First-principles data

h-boron nitride, Co_B defect by r2SCAN+rVV10 with HSE06 band edges => ε(0/+) − E_v 1.52 eV, E_c − ε(0/+) 4.00 eV, ε(-/0) − E_v 3.00 eV, E_c − ε(-/0) 2.52 eV, ε(2-/-) − E_v 5.33 eV, E_c − ε(2-/-) 0.19 eV
orthorhombic Nb₂PS₁₀ [#18], Br_S defect, on the 4c site with fractional coordinates (0.19, 0.72, 0.07) by DFT-HSE06 (remark: further charges may be stable) => ε(-/+) − E_v 0.74 eV, E_c − ε(-/+) 1.62 eV
wadeite (K₂ZrSi₃O₉), small electron polaron by DFT-r2SCAN => stabilisation energy of the self-trapped state 0.80 eV, level position below the CBM 2.19 eV, lattice distortion energy 1.39 eV, hopping activation energy E_a 0.31 eV
wurtzite gallium nitride [#186], As_N-C_Ga complex by DFT-HSE06 (remark: As_N–C_Ga(+5) may not be converged; As_N–C_Ga can rearrange into a lower defect) => binding energy E_b for Fermi energy at the valence band edge (positive if bound) 2.16 eV
(CoₓRu₁₋ₓ)₂MnSn (x = 0.25) [#225], random-alloy phase by DFT-r2SCAN => ΔH_mix 17.4 meV atom⁻¹, regular solution parameter Ω 0.186 eV per shared site, ρ 10.02 g/cm^3, volume in excess of the Vegard's law prediction 1.5 %
monoclinic HgCd₂Se₃ [#9], Se_Hg defect by r2SCAN+rVV10 with HSE06 band edges (remark: further charges may be stable) => unpaired electron count at charge +2 0.00, unpaired electron count at charge +1 1, unpaired electron count at charge 0 0.00
trigonal CaAs₂O₆ [#162], C_O defect by r2SCAN with HSE06 band edges (remark: further charges may be stable) => unpaired electron count at charge +4 0.00, unpaired electron count at charge +2 0.00, unpaired electron count at charge +1 1, unpaired electron count at charge 0 0.00, unpaired electron count at charge -1 1
triclinic K₃AlAs₂ [#2], Kᵢ defect by DFT-HSE06 => ε(0/+) − E_v 1.12 eV, E_c − ε(0/+) 0.03 eV
CuIn3P2Te2 [P-4m2], Fe on Cu's site by r2SCAN+rVV10 with HSE06 band edges => ε(0/+) − E_v 0.69 eV, E_c − ε(0/+) 0.11 eV
monoclinic Sr₃Zn₂In₄ [#12], (001) facet, terminated by In over Zn by DFT-r2SCAN => mean in-plane tensile surface stress 0.4 N/m
beta-Y2Si2O7 [C2/m], Cl on O's site, site 2c at 0 0 0.5 by DD-RSH-CAM (remark: further charges may be stable) => ε(-/+) − E_v 7.50 eV, E_c − ε(-/+) 1.13 eV
monoclinic rubidium lanthanum tungstate [#12], Oᵢ defect by DFT-HSE06 => ε(+/2+) − E_v 0.52 eV, E_c − ε(+/2+) 4.67 eV, ε(0/+) − E_v 1.30 eV, E_c − ε(0/+) 3.90 eV, ε(2-/0) − E_v 3.07 eV, E_c − ε(2-/0) 2.13 eV
ZnₓPt₁₋ₓO (x = 0.625) [#186], random-alloy phase by DFT-r2SCAN (remark: The cell didn't keep the structure that is given, since its atoms moved up to 1.5 Å from their sites, the atoms of one kind of site moved 0.52 Å together and it was strained by 6%, so its values are those of a distorted form) => ΔH_mix -31.0 meV atom⁻¹, regular solution parameter Ω -0.265 eV per shared site, net spin magnetic moment per atom 0.00 μ_B/atom, ρ 8.88 g/cm^3, volume in excess of the Vegard's law prediction 0.7 %
tetragonal gallium bismuthide [#129] by r2SCAN+rVV10 => E_exf 27.7 meV Å⁻², exfoliation energy 106 meV atom⁻¹, monolayer density of states at the Fermi level 0.39 per eV per atom, monolayer work function 4.04 eV, vertical distance between the top and bottom atoms of a layer 3.87 Å
rhombohedral lithium bifluoride [#166], (112̄0) facet, terminated by LiHF₂ over LiHF₂ by DFT-r2SCAN => position of filled surface states above the valence band edge 0.20 eV, mean in-plane tensile surface stress 0.1 N/m
CuHg2BS4 [I-4], (102) surface, ending in S over CuHg2BS, from the bulk band edges by DFT-HSE06 => ionisation energy 5.97 eV
Cu(NH3)2Br [C2/c], (010) surface, ending in 2 H over H2Br by r2SCAN+rVV10 => outward relaxation of surface H atoms relative to the slab center -0.01 Å
Y4MgAg2Zn [R-3m], (11-20) surface, ending in Y4MgAg2Zn over Y4MgAg2Zn by DFT-r2SCAN => vacuum work function 3.48 eV
normal spinel magnesium orthotitanate [#227], F_O defect by r2SCAN with HSE06 band edges => ε(0/+) − E_v 4.51 eV, E_c − ε(0/+) 1.79 eV, ε(-/0) − E_v 5.40 eV, E_c − ε(-/0) 0.90 eV
SrPt2Sb2 [P4/nmm], (101) surface, ending in half a plane of Sr over half a plane of Sr and PtSb by DFT-r2SCAN => outward relaxation of surface Sr atoms relative to the slab center -0.38 Å
trigonal TlPd₂Se₃ [#164] by DFT-r2SCAN => formation energy from the elements -0.46 eV/atom
trigonal BaCa₂Se₃ [#164], (101̄0) facet, terminated by half a plane of BaSe over CaSe, from the bulk band edges by r2SCAN+rVV10 => conduction band minimum below the vacuum level 2.24 eV
orthorhombic YNiSn [#62], (100) facet, terminated by Y over NiSn by DFT-r2SCAN => surface formation energy 1.39 J/m2
orthorhombic KNaTe [#62], Teᵢ defect by r2SCAN+rVV10 with HSE06 band edges => unpaired electron count at charge +2 0.00, unpaired electron count at charge +1 1, unpaired electron count at charge 0 0.00, unpaired electron count at charge -2 0.00